Cu3AsO4 [I-42m] / r2SCAN (remark: has imaginary modes) / largest imaginary phonon frequency: -95 1/cm
BaSr7Ti8O24 [Pm-3m] / r2SCAN (remark: has imaginary modes) / largest imaginary phonon frequency: -107 1/cm / maximum phonon frequency: 830 1/cm
zircon (ZrSiO4) / r2SCAN / most intense Raman peak: 1011 1/cm / percent of the area under the Raman spectrum due to the strongest band: 33 / Raman scattering efficiency of the most intense mode: 100 ×10⁻⁹ per cm per sr / combined scattering efficiency of all Raman-active modes: 310 ×10⁻⁹ per cm per sr / average ion-clamped dielectric constant: 3.87; vs experimental value: electronic permittivity = 3.84 (zircon, above 10^12 Hz)
Al4As2O9 [Pbam], at 300 K / r2SCAN / third-order anharmonic force in classically sampled thermal configurations as a percent of the harmonic force: 13 / % of heat-carrying phonon scattering from 4ph processes: 3 / tunnelling contribution as a percentage of thermal conductivity: 3
InAl3N4 [Cm] / r2SCAN / electronic dielectric constant: 4.81 / ε0 − ε∞: 4.29 / RI: 2.19 / Δn: 0.067 / reflectance in the transparent region below the gap: 0.140 / electronic polarizability: 12.4 Å³ per formula unit
Ba2Sr2P2O [I4/mmm] / r²SCAN+rVV10 / convex hull distance ΔE_hull: 0.0 meV atom⁻¹ / cohesive energy (E_coh): 4.45 eV/atom / mass per unit volume: 4.45 g/cm^3
Cu2O [Cmcm] / r2SCAN / static dielectric constant: 8.8; vs experimental value: Cu2O (Pn-3m): static permittivity = 7.6
Ti3AlC4 [Pm-3m] / r2SCAN / average on-site force constant of Ti: 255 N/m / average on-site force constant of Al: 130 N/m / average on-site force constant of C: 228 N/m
Ga3BN4 [Cm] / r2SCAN / maximum electronic contribution to the Pockels coefficient: 0.70 pm/V
β-InSe, temperature: 300 K / r²SCAN+rVV10 / phonon thermal conductivity along the a axis: 12 W m⁻¹ K⁻¹ / lattice thermal conductivity along [010]: 12 W m⁻¹ K⁻¹ / lattice thermal conductivity along [001]: 1.7 W m⁻¹ K⁻¹; vs experimental value: InSe (γ, R3m): thermal conductivity = 10.42 W/(m K) (in the basal plane), thermal conductivity = 0.76 W/(m K) (along c)
Sr3YbRhO6 [R-3c], temperature: 300 K / r2SCAN / ω at 50% κph accumulation: 65 1/cm / ω at 90% κph accumulation: 158 1/cm
SrSnTe2 [R-3m] / r²SCAN+rVV10 / rms displacement of Sr along c at 298 K: 0.115 angstrom / rms vibrational amplitude of strontium in a direction perpendicular to c at 298 K: 0.110 angstrom / rms displacement of Sn along c at 298 K: 0.135 angstrom / rms vibrational amplitude of tin in a direction perpendicular to c at 298 K: 0.139 angstrom / rms displacement of Te along c at 298 K: 0.106 angstrom / rms vibrational amplitude of tellurium in a direction perpendicular to c at 298 K: 0.111 angstrom
Ba2CaP2 [P21/c] / r²SCAN with spin–orbit coupling / undoped electrical conductivity over relaxation time at 900 K: 0.00014 ×10¹⁸ per Ω m s
SrS3 [P-421m] / r²SCAN with spin–orbit coupling / Seebeck tensor component Saa at 900 K without doping: -431 uV/K / intrinsic Seebeck coefficient along the c axis at 900 K: -506 uV/K
CaAl2As2O7 [R32] / r2SCAN / distance between the nearest aluminum and oxygen atoms: 1.70 angstrom / distance between the nearest arsenic and oxygen atoms: 1.79 angstrom / distance between the nearest calcium and oxygen atoms: 2.44 angstrom
antiperovskite Ni3CdN / r2SCAN / median phonon energy weighted by contribution to the resistivity at 77 K: 10 meV
groutite (MnO(OH)) / r²SCAN+U / root-mean-square displacement of Mn along one axis at 298 K: 0.069 angstrom / root-mean-square displacement of O along one axis at 298 K: 0.079 angstrom / root-mean-square displacement of H along one axis at 298 K: 0.133 angstrom
ScCu2 [I4/mmm] / r2SCAN / maximum phonon frequency: 291 1/cm / mean phonon frequency: 163 1/cm / TD derived from the average phonon frequency: 312 K / maximum phonon gap width Δω_max: 16 1/cm / zero-point energy: 30.2 meV atom⁻¹ / specific heat at constant volume at 298 K: 0.410 J g⁻¹ K⁻¹
MnCoGa2 [P4/mmm] / PBEsol / current-weighted carrier mean free path ℓ (300 K): 18 nm / transport spin polarization P (majority minus minority): 52 %
R-MnO2 / r²SCAN+U / average on-site force constant of Mn: 454 N/m / average on-site force constant of O: 261 N/m
antiperovskite Y3SnC / r2SCAN / vibrational free energy at 50 K: 36 meV atom⁻¹ / vibrational free energy at 100 K: 32 meV atom⁻¹ / vibrational free energy at 200 K: 12 meV atom⁻¹ / vibrational free energy at 298 K: -17 meV atom⁻¹ / vibrational free energy at 600 K: -149 meV atom⁻¹ / vibrational free energy at 1000 K: -382 meV atom⁻¹
In2Te3 [Cc], p-type carriers / HSE06 with spin–orbit coupling / peak relaxation-time-normalized power factor at 300 K: 3.1 ×10¹⁰ W/(m K² s) / peak relaxation-time-normalized power factor at 600 K: 10 ×10¹⁰ W/(m K² s) / peak relaxation-time-normalized power factor at 900 K: 18 ×10¹⁰ W/(m K² s)
ZnIn2TeS3 [P1] / r²SCAN and r²SCAN+rVV10 / index of refraction (polarization at polar angle 69° from z, azimuth 139° from x): 2.511 / index of refraction (polarization at polar angle 51° from z, azimuth 31° from x): 2.533 / index of refraction (polarization at polar angle 47° from z, azimuth −109° from x): 2.555
BaY2Ge3O10 [P21/m] / r2SCAN / root-mean-square displacement of Ba along one axis at 0 K: 0.039 angstrom / root-mean-square displacement of Y along one axis at 0 K: 0.036 angstrom / root-mean-square displacement of Ge along one axis at 0 K: 0.036 angstrom / root-mean-square displacement of O along one axis at 0 K: 0.060 angstrom